DFT results

According to SCAN+rVV10, a neutral In interstitial in Ag9In2Ga (#123) (vs. pure elements, 24 atoms/cell) (remark: doubtful: it includes the strain energy of another functional's geometry) has an energy of formation of 2.71 eV.
According to r²SCAN, a neutral Ta vacancy (site 2 of 2) in Ta3VN4 (P-6m2) (32-atom cell, from the pure elements) has an energy of formation of 3.94 eV.
At the HSE06 level, a neutral vacant Ti site in Ti3N (#182) (N-rich limit, 24-atom supercell) (remark: doubtful: it includes the strain energy of another functional's geometry) shows an energy of formation of 2.73 eV.
At the r2SCAN+SOC level, a neutral Ta-on-V antisite in ZrTaV2Ge2 (P4mm) (24-atom cell, from the pure elements) shows an energy of formation of 0.37 eV.
At the PBEsol level, a neutral vacant Lu site in Li3LuBr6 (#5) (vs. pure elements, 50 atoms/cell) shows an energy of formation of 10.13 eV.
According to r2SCAN+D3(BJ)-ATM, the neutral H interstitial in Hf8Ga2C3N3 (#164) (vs. pure elements, 48 atoms/cell) has an energy of formation of -0.12 eV.
According to SevenNet-0 (machine-learned potential), a neutral Sr interstitial in SrAu3Ge (C2/m) (30-atom cell, from the pure elements) has an energy of formation of -0.45 eV.
At the MACE-MPA-0 (machine-learned potential) level, a neutral Ga-on-As antisite defect (site 2 of 4) in InGa5P2As4 (#8) (vs. pure elements, 36 atoms/cell) shows an energy of formation of 1.23 eV.
According to optB88-vdW, a neutral vacant Ag site (site 1 of 2) in Ag2SnAsSe4 (#1) (vs. pure elements, 32 atoms/cell) (remark: doubtful: it includes the strain energy of another functional's geometry) has an energy of formation of 0.82 eV.
According to PET-OMat-S (machine-learned potential), a neutral vacant Ga site in SrGaSi (#109) (vs. pure elements, 30 atoms/cell) has an energy of formation of 0.88 eV.
At the r2SCAN+D4 level, a neutral vacant Ac site in a sheet of Ac2SiBr2 (vs. pure elements, 35 atoms/cell) (remark: doubtful: it includes the strain energy of another functional's geometry) shows an energy of formation of 5.55 eV.
At the r²SCAN level, a neutral La vacancy (next to 5 P and 1 Sb) in La5P4Sb (C2/m) (30-atom cell, from the pure elements) shows an energy of formation of 7.32 eV.
According to PBEsol, a neutral vacant O site (site 3 of 4) in Mg3Cd3Zn2O8 (#12) (vs. pure elements, 32 atoms/cell) has an energy of formation of 3.68 eV.
According to PET-MAD-S 1.6 (machine-learned potential), a neutral P interstitial in CaMgCu2P2 (#164) (vs. pure elements, 24 atoms/cell) has an energy of formation of 2.01 eV.
According to OFR2, a neutral vacant Sn site in Ag2HgSnS3Te (#8) (vs. pure elements, 32 atoms/cell) (remark: doubtful: it includes the strain energy of another functional's geometry) has an energy of formation of 2.49 eV.
According to r²SCAN, a neutral vacant In site in RbTl2InBr4 (#10) (vs. pure elements, 32 atoms/cell) (remark: doubtful: it includes the strain energy of another functional's geometry) has an energy of formation of 0.87 eV.
At the mBEEF level, a neutral vacant Ni site (11-fold site) in Ni6HfGe4 (#187) (vs. pure elements, 33 atoms/cell) (remark: doubtful: it includes the strain energy of another functional's geometry) shows an energy of formation of 1.33 eV.
According to MEAM (force field), the neutral vacancy (14-fold site) in A15 Fe (#223) (vs. pure elements, 32 atoms/cell) has an energy of formation of 2.01 eV.
According to MACE-MPA-0 (machine-learned potential), a neutral As-on-P antisite defect (next to 4 B) in AlB2P2As (#4) (vs. pure elements, 48 atoms/cell) has an energy of formation of 0.44 eV.
At the HSE06 level, a neutral Ni interstitial in Hf2Ni2Si3 (#11) (vs. pure elements, 28 atoms/cell) (remark: doubtful: it includes the strain energy of another functional's geometry) shows an energy of formation of 1.62 eV.
At the HSE06+D3(BJ) level, a neutral Te-on-Hg antisite defect in HgTeSe2 (#12) (vs. pure elements, 36 atoms/cell) (remark: doubtful: it includes the strain energy of another functional's geometry) shows an energy of formation of 1.12 eV.
At the HSE06 level, a neutral vacant Au site (4-fold site) in SrAu2Ga2 (#129) (vs. pure elements, 30 atoms/cell) (remark: doubtful: it includes the strain energy of another functional's geometry) shows an energy of formation of 1.07 eV.
According to PBEsol, a neutral Zr interstitial in SnZr2MoS8 (#12) (vs. pure elements, 24 atoms/cell) has an energy of formation of -3.60 eV.
At the PET-OMAD-S (machine-learned potential) level, a neutral Si interstitial in SrLaSi3 (#63) (vs. pure elements, 30 atoms/cell) shows an energy of formation of 2.19 eV.
According to HSE06, a neutral vacant O site (site 3 of 3) in KH3Cu2P2O8F2 (#12) (vs. pure elements, 36 atoms/cell) (remark: doubtful: it includes the strain energy of another functional's geometry) has an energy of formation of 4.04 eV.
According to r2SCAN+rVV10, a neutral Co-on-Ti antisite defect (site 2 of 3) in ScTi5Co6 (#71) (vs. pure elements, 24 atoms/cell) has an energy of formation of 1.15 eV.
According to MACE-MPA-0+D3(BJ) (machine-learned potential), a neutral vacant Cl site (next to 1 Cs, 3 K and 2 Rb) in CsRbK2Cl4 (#10) (vs. pure elements, 32 atoms/cell) has an energy of formation of 4.24 eV.
According to r2SCAN+rVV10, a neutral Cd vacancy (site 4 of 4) in Cd4HgZnTe6 (Cm) (36-atom cell, from the pure elements) (remark: doubtful: it includes the strain energy of another functional's geometry) has an energy of formation of 2.73 eV.
At the LDA level, a neutral vacant Al site (site 3 of 4) in CaMg3Al8 (#156) (vs. pure elements, 36 atoms/cell) (remark: doubtful: it includes the strain energy of another functional's geometry) shows an energy of formation of 0.80 eV.
At the r²SCAN level, a neutral Sb-on-As antisite defect (site 4 of 4) in Ga6PAs4Sb (#6) (vs. pure elements, 24 atoms/cell) shows an energy of formation of 0.80 eV.
At the PET-OMAD-S (machine-learned potential) level, a neutral vacant Se site (site 2 of 2) in Sn4S3Se2Te3 (#156) (vs. pure elements, 36 atoms/cell) (remark: doubtful: it includes the strain energy of another functional's geometry) shows an energy of formation of 0.38 eV.
According to r2SCAN+D3(BJ), the neutral Cu interstitial in Cd2Sn3ZnO6 (#8) (vs. pure elements, 24 atoms/cell) has an energy of formation of 1.61 eV.